diamond cubic Si (Fd-3m), Pd on Si's site next to interstitial H, charge 0, C1 symmetry by RPBE at r2SCAN's lattice -> bond length H-Pd (at the defect, 64-site cell, one k-point) 1.686 Å